Cu2ReBr6 (P2_1/c) was studied in r2SCAN+rVV10, where its atomic volume equals 24.7 Å^3/atom.
ZrP2Se6 (R3) was studied in optB86b-vdW, where its atomic volume equals 27.0 Å^3/atom.